DFT results

barium aluminum phosphide Ba3Al2P4 [#62]; r2SCAN+rVV10 and r2SCAN; most intense Raman peak: 97 cm^-1; percentage share of the strongest Raman line in the spectrum's area: 13; scattering efficiency of the strongest Raman line: 460 ×10⁻⁹ per cm per sr; sum of the scattering efficiencies of all Raman lines: 3600 ×10⁻⁹ per cm per sr; mean optical dielectric constant: 7.83
tantalum vanadium oxide Ta3VO8 [#8]; r2SCAN+U (remark: has imaginary modes); min. phonon freq. (imag. as negative): -183 cm^-1
olivine-type sodium tetrachlorozincate; DFT (r2SCAN) (remark: without LO-TO splitting); highest-frequency Γ mode without LO–TO splitting: 307 cm^-1
AgWSbO6 [#163]; DFT (r2SCAN); average second-order on-site IFC of Ag atoms: 40 N/m; average second-order on-site IFC of W atoms: 571 N/m; average second-order on-site IFC of Sb atoms: 554 N/m; average second-order on-site IFC of O atoms: 232 N/m
barium strontium palladium oxide BaSrPdO3 [#12], conduction-band electrons; r2SCAN with spin–orbit coupling (remark: The undoped crystal's own electrons and holes change the coefficient by 10 μV/K or more up to 10¹⁹ per cm³ at 600 K and up to 10¹⁹ at 900 K, and the second set's often at heavier doping and lower temperature too. Those values hang on the gap, and on giving electrons and holes the same relaxation time. r2SCAN usually makes a gap too narrow. HSE06 gives these bands a gap of 2.01 eV); thermopower S with 1e+18 carriers/cm³ at 300 K: -595 uV/K; thermopower S with 1e+19 carriers/cm³ at 300 K: -398 uV/K; thermopower S with 1e+20 carriers/cm³ at 300 K: -209 uV/K; thermopower S with 1e+21 carriers/cm³ at 300 K: -43 uV/K
silver magnesium manganese oxide Ag2MgMnO4 [#10], T/K = 600; r2SCAN+U; phonon frequency below which 50% of the heat is carried: 95 cm^-1; phonon frequency below which 90% of the heat is carried: 315 cm^-1
zinc scandium gallium oxide Zn3ScGaO6 [#160]; DFT (r2SCAN) (remark: signs depend on the cell's orientation); piezoelectric tensor component e15: -0.12 C/m2; piezoelectric tensor component e22: 0.08 C/m2; piezoelectric tensor component e31: -0.11 C/m2; piezoelectric tensor component e33: 0.36 C/m2
chromium vanadium selenide CrV3Se6 [#2]; DFT (r2SCAN); average phonon frequency: 163 cm^-1; Debye temperature from the mean phonon frequency: 312 K; maximum phonon gap width Δω_max: 0 cm^-1; ZPE: 30.3 meV atom⁻¹; constant-volume specific heat capacity at 298 K: 0.347 J/g·K
vanadium(V) oxide [#12], T/K = 300; r2SCAN+rVV10; phonon frequency below which 50% of the heat is carried: 77 cm^-1; phonon frequency below which 90% of the heat is carried: 366 cm^-1
Cs4B9S9 [#2]; DFT (r2SCAN); high-frequency dielectric constant: 3.37; lattice contribution to the permittivity ε_latt: 3.06; RI: 1.83; birefringence: 0.072; normal-incidence reflectance below the band gap: 0.087; electronic polarizability α_e: 57.2 Å³ per formula unit
Ag4CdSi2S7 [#9]; DFT (r2SCAN) (remark: signs depend on the cell's orientation); r33 (electronic contribution): 1.68 pm/V; r13 (electronic contribution): -0.88 pm/V; r51 (electronic contribution): -0.82 pm/V; r21 (electronic contribution): 0.92 pm/V; r62 (electronic contribution): 0.89 pm/V; r42 (electronic contribution): 0.02 pm/V
yttrium tungsten boride YWB4 [#55], conduction-band electrons; r2SCAN with spin–orbit coupling (remark: The undoped crystal's own electrons and holes change the coefficient by 10 μV/K or more up to 10¹⁸ per cm³ at 300 K, up to 10¹⁹ at 600 K and up to 10²⁰ at 900 K, and the second set's often at heavier doping and lower temperature too. Those values hang on the gap, and on giving electrons and holes the same relaxation time. r2SCAN usually makes a gap too narrow. HSE06 gives these bands a gap of 0.44 eV); thermopower S with 1e+18 carriers/cm³ at 600 K: -39 uV/K; thermopower S with 1e+19 carriers/cm³ at 600 K: -185 uV/K; thermopower S with 1e+20 carriers/cm³ at 600 K: -280 uV/K; thermopower S with 1e+21 carriers/cm³ at 600 K: -112 uV/K
lithium platinum oxide Li8PtO6 [#148]; DFT (r2SCAN); constant-volume specific heat capacity at 298 K: 0.763 J/g·K
beta-silicon nitride; DFT (r2SCAN); average frequency weighted by the Si partial VDOS: 541 cm^-1; average frequency weighted by the N partial VDOS: 688 cm^-1
titanium borate [#15]; r2SCAN+U; average second-order on-site IFC of Ti atoms: 270 N/m; average second-order on-site IFC of B atoms: 601 N/m; average second-order on-site IFC of O atoms: 328 N/m
L12 scandium trialuminide; DFT (r2SCAN); vibrational contribution to the free energy at 50 K: 46 meV atom⁻¹; vibrational contribution to the free energy at 100 K: 45 meV atom⁻¹; vibrational contribution to the free energy at 200 K: 35 meV atom⁻¹; vibrational contribution to the free energy at 298 K: 16 meV atom⁻¹; vibrational contribution to the free energy at 600 K: -83 meV atom⁻¹; vibrational contribution to the free energy at 1000 K: -273 meV atom⁻¹
yttrium nickel phosphide YNi2P2 [#139]; DFT (r2SCAN); plasma energy ħω_p along a: 4.0 eV; ω_p (E ∥ c): 4.6 eV
BeGeP2 [I-42d]; DFT (r2SCAN); root-mean-square displacement of Be along one axis at 298 K: 0.086 Å; root-mean-square displacement of Ge along one axis at 298 K: 0.073 Å; root-mean-square displacement of P along one axis at 298 K: 0.074 Å
magnesium palladium oxide Mg2PdO4 [#65], T/K = 300; DFT (r2SCAN); lattice thermal conductivity: 25 W m-1 K-1; isotope-pure lattice thermal conductivity (LTC): 27 W m-1 K-1; lattice thermal conductivity at a grain size of 100 nm: 16 W m-1 K-1; lattice heat diffusivity: 9.0 mm²/s; constant-volume volumetric heat capacity ρc_v: 2.80 MJ/(m³ K); heat-capacity-weighted anharmonic linewidth-to-frequency ratio in percent: 1.1
Sr8V6O19 [C2]; r2SCAN+U and HSE06 (remark: signs depend on the cell's orientation); piezoelectric tensor component e14: 0.01 C/m2; piezoelectric tensor component e16: 0.09 C/m2; piezoelectric tensor component e21: 0.13 C/m2; piezoelectric tensor component e22: 0.58 C/m2; piezoelectric tensor component e23: 0.12 C/m2; piezoelectric tensor component e25: 0.03 C/m2
alpha-boron [#166]; DFT (r2SCAN); hole Fröhlich mass: 0.34 m_0; electron Fröhlich mass: 0.71 m_0
NiGeF6 [#148]; hybrid DFT (HSE06); high-frequency dielectric constant: 2.22; RI: 1.49; birefringence: 0.011; normal-incidence reflectance below the band gap: 0.039; electronic polarizability α_e: 6.35 Å³ per formula unit
D022 tantalum trialuminide; HSE06 with spin–orbit coupling; Seebeck coefficient S of the undoped material at 300 K: -16 uV/K; Seebeck coefficient S of the undoped material at 600 K: -6 uV/K; Seebeck coefficient S of the undoped material at 900 K: 0 uV/K
Ag2Al2TeSe3 [#5], conduction-band electrons; HSE06 with spin–orbit coupling; peak τ-scaled power factor σS²/τ at 300 K: 1.6 ×10¹⁰ W/(m K² s); peak τ-scaled power factor σS²/τ at 600 K: 4.5 ×10¹⁰ W/(m K² s); peak τ-scaled power factor σS²/τ at 900 K: 7.9 ×10¹⁰ W/(m K² s)